Calculated properties

## scandium trialuminide (Al₃Sc) (#221), Sb diffusion by exchange with a vacancy, Al-site substitutional–vacancy pair, vacancy also on the Al site
PBEsol on r2SCAN geometries results
remark: not checked against measurements; activation energies built on it missed their lab check
migration barrier (in all three dimensions): 1.15 eV
top of the highest hop in which the guest moves (above the lowest guest-vacancy pair): 0.99 eV

## HfO₂(1̄11) (monoclinic, clean surface), Si atom (bonded to 4 F, and to O of the surface) of intact adsorbed SiF4, at a coverage of 0.76/nm²
PBEsol ΔSCF on r2SCAN+rVV10 geometries results
remark: not checked against measurements; at best metastable, as a reacted form is lower
core-level Si 2p3/2 binding-energy shift (relative to Si bonded to 4 F in gaseous SiF4): -2.97 eV

## a shorted capacitor of polar (Pca21) ZrO2 (111) between Ru(0001) electrodes, 6 cation planes thick, hcp Ru strained to fit the film, abrupt single-domain model, polarization counted from cubic fluorite, polarized from bottom to top, with one O vacancy just above cation plane 1 from the bottom (by its place in the cubic fluorite), on a site that is threefold in the bulk, one per 46 Å², neutral cell
RPBE on r2SCAN+rVV10 geometries results
remark: not checked against measurements; the vacancy moved to another sort of site, and these values are for that one
vacancy formation energy (relative to O2 at 0 K, uncorrected): 3.10 eV

## unsaturated bond on a Si atom bonded to three other Si atoms, close to the interface of HfSiO₄ on Si(001), 0.6 Å into the Si from interface 1, the upper (001) face of Si against HfSiO4, total charge 0, reaction: Si• + H2S → Si-SH + H
HISS results
remark: one path at one site in one model; a route with other bond changes is lower; the released atom ends up bonded, not free; an end point may not be fully relaxed; more than one step, with one saddle converged; the path dips below its start; not checked against measurements
forward barrier: 0.78 eV